HSE06 (partly with r2SCAN force constants) + T-matrix and Boltzmann transport predicts that Zn-site Co (CoZn) in wurtzite ZnO [#186] (neutral defect with 3 unpaired electrons, concentration 1 × 10²⁰ cm⁻³, directionally averaged) (remark: the same calculation in r2SCAN missed its lab check; leaves out scattering by the defect's spin or reorientation; the change in the bonds probably reaches beyond the atoms calculated) has a lattice thermal conductivity κ$_L$ at 200 K of 93.2 W m-1 K-1, a lattice thermal conductivity κ$_L$ at 400 K of 36.8 W m-1 K-1 and a lattice thermal conductivity κ$_L$ at 600 K of 21.8 W m-1 K-1.
DD-r2SCAN gives the Au–Ge complex (AuSi–GeSi) in diamond cubic Si (overall spin moment 2 μB when the defect charge is +1, 3 μB when it is 0) (remark: the spin is unsure; such values missed their lab check) a FWHM at 0 K of the luminescence from electron capture by a centre of charge +1 of 0.10 eV.